DFT results

With r2SCAN, we obtain for a neutral Fe-site vacancy (next to 2 Fe and 10 Pd) in Fe3Pd5 [Cmmm] (32-atom cell, Pd-rich growth conditions) a defect formation enthalpy ΔHf of 0.86 eV.
With PBEsol, we obtain for a neutral Ge-site vacancy in CuCrGeS4 [C2/m] (vs. pure elements, 28 atoms/cell) (remark: doubtful: it relaxed to a cell whose proportions differ from the given one's by over 8%) a defect formation enthalpy ΔHf of 2.86 eV.
With PBEsol, we obtain for neutral Sn on the Au site (12-fold site) in Au7GaSn2Sb2 [I4/mmm] (vs. pure elements, 24 atoms/cell) a defect formation enthalpy ΔHf of 0.75 eV.
With HSE06, we obtain for a neutral C interstitial in GeSi7C2 [R3m] (30-atom cell, from the pure elements) (remark: doubtful: it includes the strain energy of another functional's geometry) a defect formation enthalpy ΔHf of 2.54 eV.
Calculations on a neutral Ni vacancy (site 1 of 4) in La3Ni8Sn [Cm] (36-atom cell, from the pure elements) with r2SCAN yield a defect formation enthalpy ΔHf of -0.43 eV.
Calculations on a neutral Co vacancy (site 2 of 7) in Co7Ni2AgCu2 [Cm] (36-atom cell, from the pure elements) with PBEsol yield a defect formation enthalpy ΔHf of 1.43 eV.
With HSE06, we obtain for neutral Ti on the Al site (site 2 of 2) in Ti3TaAl4 [C2/m] (vs. pure elements, 32 atoms/cell) (remark: doubtful: it includes the strain energy of another functional's geometry) a defect formation enthalpy ΔHf of 1.06 eV.
Calculations on neutral Sb on the S site (6-fold site) in InSbSTe2 [P1] (vs. pure elements, 30 atoms/cell) with PET-OMat-S+D3(BJ) (machine-learned potential) yield a defect formation enthalpy ΔHf of 1.21 eV.
With PET-OMat-S (machine-learned potential), we obtain for a neutral In-site vacancy (site 4 of 5) in Ba2AgIn7 [P-4m2] (vs. pure elements, 30 atoms/cell) (remark: doubtful: a label or description may not fit the structure that was computed) a defect formation enthalpy ΔHf of 0.50 eV.
Calculations on a neutral Rh-site vacancy in Mg4Rh2AuCu [R-3m] (vs. pure elements, 32 atoms/cell) with PBEsol yield a defect formation enthalpy ΔHf of 0.73 eV.
With SCAN+rVV10, we obtain for a neutral O self-interstitial in H4CoO2Br2 [C2/m] (vs. pure elements, 27 atoms/cell) (remark: doubtful: it includes the strain energy of another functional's geometry) a defect formation enthalpy ΔHf of 0.40 eV.
Calculations on a neutral Pd-on-Hf antisite in HfPdNiAl [P63mc] (32-atom cell, from the pure elements) with SOGGA (remark: doubtful: it includes the strain energy of another functional's geometry) yield a defect formation enthalpy ΔHf of 1.96 eV.
Calculations on a neutral N-site vacancy in Sc5CN4 [I4/m] (vs. pure elements, 30 atoms/cell) with TM (remark: doubtful: it includes the strain energy of another functional's geometry) yield a defect formation enthalpy ΔHf of 2.12 eV.
With PBEsol, we obtain for a neutral Ni-site vacancy (12-fold site) in Ni5Si2 [Cccm] (28-atom cell, Si-rich growth conditions) (remark: doubtful: it relaxed to a cell whose proportions differ from the given one's by over 8%) a defect formation enthalpy ΔHf of 0.59 eV.
With PBEsol, we obtain for a neutral Ir-site vacancy (next to 4 Ir and 8 Nb) in Nb4Ir3Rh [Pmmm] (vs. pure elements, 32 atoms/cell) a defect formation enthalpy ΔHf of 3.35 eV.
With mBEEF, we obtain for a neutral Se-site vacancy in MgCd2ZnSe4 [P-42m] (vs. pure elements, 32 atoms/cell) (remark: doubtful: it includes the strain energy of another functional's geometry) a defect formation enthalpy ΔHf of 2.98 eV.